Al1 Sb1 Te1 Zn1 (Pmn21) / r2SCAN with the gap of HSE06, with independent particles / largest principal refractive index at 633 nm: 3.31
silver niobate (AgNbO3) (R3c) / r2SCAN with the gap of HSE06, with independent particles / largest principal refractive index at 633 nm: 2.48
Be3 Mg1 Te8 Zn4 (P1) / r2SCAN with the gap of HSE06, with independent particles / largest principal refractive index at 633 nm: 2.79
Be1 Mg1 Te4 Zn2 (I-4) / r2SCAN with the gap of HSE06, with independent particles / largest principal refractive index at 633 nm: 2.75
Ag1 Ba1 H1 Se1 (P4/nmm) / r2SCAN with the gap of HSE06, with independent particles / largest principal refractive index at 633 nm: 2.65
Bi2O3 (P-421c) / r2SCAN with the gap of HSE06, with independent particles / largest principal refractive index at 633 nm: 2.47
Au2 Bi4 O9 (P-421c) / r2SCAN with the gap of HSE06, with independent particles / largest principal refractive index at 633 nm: 2.68